First-principles data

CaRh2GaSi [I4mm], at 10 GPa by PBEsol → DOS within ~0.2 eV of EF 0.402 states/eV per atom
HfZrPb [P4/nmm] by AM05 → DOS within ~0.2 eV of EF 0.755 states/eV per atom
B1 Co3 Sc1 [#221] by HISS → DOS within ~0.2 eV of EF 0.374 states/eV per atom, spin polarization ratio near the Fermi energy -51.29 %, maximum local spin moment 2.038 Bohr magnetons
Al1 Cu2 Zr1 [#194] by r2SCAN → DOS within ~0.2 eV of EF 0.349 states/eV per atom